First-principles data

## wurtzite gallium nitride, point defect Ge_N, charge +1, spin 1, about C3v symmetry, nucleus: Ga with 4 N at 1.94 to 1.96 Å, 3.75 Å from the atom with the most spin, mean of 3 alike
HSE06 results
remark: the isotropic part lacks core polarization
gallium-69 contact hyperfine constant: -8.65 MHz
anisotropic part (A∥ − a_iso)/2 of the ⁶⁹Ga hyperfine interaction: 0.25 MHz